{"formula": "NiPrH2", "sg": "No. 63", "xc": "r2SCAN", "enthalpy of formation [eV/atom]": -0.43}
{"formula": "NiS2", "sg": "No. 15", "xc": "r²SCAN+rVV10", "enthalpy of formation [eV/atom]": -0.31, "experimental value": "NiS2 (Pa-3): formation enthalpy -34 kcal/mol (298 K)"}
{"formula": "BCl3", "sg": "No. 176", "xc": "r2SCAN", "enthalpy of formation [eV/atom]": -1.12}
{"formula": "LiIn(CN2)2", "sg": "Pbcn", "xc": "r2SCAN", "enthalpy of formation [eV/atom]": -0.29}
{"formula": "RbNaBa2F6", "sg": "P21/c", "xc": "r2SCAN", "enthalpy of formation [eV/atom]": -3.57}
{"formula": "Mg4PCl5", "sg": "No. 12", "xc": "r²SCAN+rVV10", "enthalpy of formation [eV/atom]": -1.83}
{"formula": "LuLa2O4I", "sg": "No. 123", "xc": "r²SCAN+rVV10", "enthalpy of formation [eV/atom]": -3.42}
{"formula": "Si17P10S3", "sg": "No. 6", "xc": "r2SCAN", "enthalpy of formation [eV/atom]": -0.18}
{"formula": "La3PS3", "sg": "No. 161", "xc": "r2SCAN", "enthalpy of formation [eV/atom]": -2.33}
{"formula": "L12 AlNi3", "xc": "r2SCAN", "enthalpy of formation [eV/atom]": -0.42, "experimental value": "formation enthalpy -150.8 kJ/mol (298 K)"}
{"formula": "Si3As2I3", "sg": "No. 147", "xc": "HSE06+D3", "enthalpy of formation [eV/atom]": -0.21}
{"formula": "Hf2PbBaO6", "sg": "No. 38", "xc": "r2SCAN", "enthalpy of formation [eV/atom]": -3.22}